Calculated properties

crystal, symmetry, case, method, remark, result, lab value
MgIr₆Ga₆, P6/mmm, -, PBEsol, -, lattice parameter a 5.399 Å; c 8.049 Å; ρ 13.04 g cm⁻³; average nearest-neighbour interatomic distance 2.548 Å; shortest Ir–X distance (X in the first shell) 2.528 Å; longest Ir–neighbour distance in the first coordination sphere 2.811 Å, -
SnBiSbS₄, I4̄m2, -, PBE, -, formation enthalpy -0.25 eV/atom, -
cubic NaNbO₃, -, -, vdW-DF-C09, doubtful, mh* (harmonic average over directions) 1.562 m0, -
In2BiSbTe4, C2/m, -, PET-OMat-S (machine-learned potential), -, B0 28 GPa, -
ordered PbZr₀.₆Hf₀.₄O₃, R3m, -, MACE-MPA-0 (machine-learned potential), -, "elastic stiffness constant C44 43.38 GPa; VRH Poisson's ratio 0.307; longitudinal acoustic velocity (polycrystalline average) 4.831 km/s; speed of sound (shear waves, polycrystal) 2.548 km/s; Debye temperature ΘD from the average sound velocity 343.4 K", -
SrLa₂Cu₂O₆, I4/mmm, -, PBEsol, -, lattice parameter a 3.823 Å; c 19.69 Å; ρ 6.791 g cm⁻³; average nearest-neighbour interatomic distance 2.117 Å, a = 3.865 Å (tetragonal)
L10 FePd, P4/mmm, -, PBEsol, -, ρ 10.24 g cm⁻³; average nearest-neighbour interatomic distance 2.643 Å; lattice parameter a 2.663 Å; c 3.710 Å; minimum distance from Pd to any other atom 2.643 Å, "a = 2.73, c = 3.73 Å (L1_0, small primitive tetragonal cell)"
Si₃CO₈, C2, (001) in-plane biaxial strain of +0.75%, PBEsol, -, longest O–neighbour distance in the first coordination sphere 1.621 Å; strain perpendicular to the (001) plane -0.072 %, -
KCdSb, P4/nmm, -, PBEsol, without LO-TO splitting, highest-frequency Γ mode without LO–TO splitting 145 1/cm, -
Ti₂HfMoSi₄, Pmm2, -, PBE, -, atomic volume 15.6 Å³/atom, -
LaIn₃B₄O₁₂, R32, -, HSE06, -, theoretical lowest direct bandgap 5.300 eV, -
PbCr₂GeO₆, P4mm, -, LDA, doubtful: it includes the strain energy of another functional's geometry, formation enthalpy -1.82 eV/atom, -
In₄NPAs₂, R3m, -, PET-MAD-S 1.6 (machine-learned potential), without LO-TO splitting, highest-frequency Γ mode without LO–TO splitting 518 1/cm, -
ordered Hf₀.₂₅Ti₀.₇₅O₂, C222, "+2.4% [010] uniaxial strain, lateral dimensions fixed", LDA, -, electron effective mass 0.67 m0, -
ordered Sn₀.₁₂₅Si₀.₃₇₅Ge₀.₅, I2₁2₁2₁, -, TPSS, doubtful: it includes the strain energy of another functional's geometry, formation enthalpy 0.07 eV/atom, -
Li2NbOsO6, R3, -2.4% biaxial strain in the (0001) plane, SevenNet-0 (machine-learned potential), -, atomic volume 10.4 Å³/atom, -
VCuO4, Imma, "+3% uniaxial strain along [001], other dimensions held", r2SCAN, -, E_strain 1.223 meV per atom; axial stress under uniaxial loading (tensile positive) 1.600 GPa, -
WMo, Cmmm, +2.4% biaxial strain in the (100) plane, CHGNet 0.3.0 (machine-learned potential), -, softest optical mode frequency at q = 0 (negative if unstable) 73.34 1/cm, -
NiCo3Si8, Cmmm, "+1.6% biaxial strain in the (010) plane, other dimensions held", PBE, -, density of states N(E) averaged over approximately EF ± 0.4 eV 0.289 states/eV per atom; E_strain 7.335 meV per atom; ⟨σ∥⟩ (tension positive) 5.545 GPa, -
skutterudite IrSb₃, -, "-2.4% [111] uniaxial strain, lateral dimensions fixed", HSE06, -, theoretical Eg 0.77 eV, -
Cr₃MoO₁₂, Pmm2, -, PBEsol, -, atomic volume 13.7 Å³/atom, -
VCl₂, C2/m, "+2.25% equibiaxial strain in (001), other strain components zero", PET-OMat-S+D3(BJ) (machine-learned potential), doubtful: it relaxed to a cell whose proportions differ from the given one's by over 8%, E_strain 6.822 meV per atom; ⟨σ∥⟩ (tension positive) 2.242 GPa, -
HfVNb₂N₄, P2/m, (100) in-plane biaxial strain of -0.8%, LDA, -, lattice parameter a 5.290 Å; cell parameter along the b axis 3.034 Å; c 5.282 Å; ρ 9.775 g cm⁻³; average nearest-neighbour interatomic distance 2.127 Å; shortest Hf–X distance (X in the first shell) 2.155 Å, -
Bi₂O₂Se, R3̄m, -, PBE+D3, -, softest optical mode frequency at q = 0 (negative if unstable) 38.46 1/cm, -
ordered MgSn₀.₅Si₀.₅N₂, I4̄, (001) in-plane biaxial strain of -2%, PBEsol, -, mh* (harmonic average over directions) 1.186 m0; E_strain 4.880 meV per atom; ⟨σ∥⟩ (tension positive) -3.234 GPa, -
LiSrIn3P4, P-43m, -, PBEsol, without LO-TO splitting, highest-frequency Γ mode without LO–TO splitting 403 1/cm, -
CrFeRh₄Ge₂, R3̄m, -, PBEsol, -, density of states N(E) averaged over approximately EF ± 0.2 eV 1.000 states/eV per atom; near-EF spin polarization -22.67 %; highest spin magnetic moment among all atomic sites 3.042 μB, -
Ta₄FeS₈, F4̄3m, -, PET-OMat-S (machine-learned potential), without LO-TO splitting, highest-frequency Γ mode without LO–TO splitting 409 1/cm, -
B2 VRu, -, -, WC, -, density of states N(E) averaged over approximately EF ± 0.2 eV 1.632 states/eV per atom; ⟨vF⟩ 2.962 10⁵ m/s, -
HAlO₂, -, "2D sheet, +1.2% in-plane uniaxial strain perpendicular to the shortest lattice vector", HSEsol, "doubtful: the run may have ended in a false, metastable or unconverged electronic or spin state", theoretical Eg 5.86 eV, -
CuSbSe₂, R3m, at p = 1 GPa, PBE, -, lattice parameter a 4.112 Å; ρ 5.449 g cm⁻³; average nearest-neighbour interatomic distance 2.514 Å; shortest Cu–X distance (X in the first shell) 2.391 Å; longest Cu–neighbour distance in the first coordination sphere 2.501 Å; change in cell volume -2.845 %, -
TiPtSi, Pnma, -, PBE, -, atomic volume 15.0 Å³/atom, -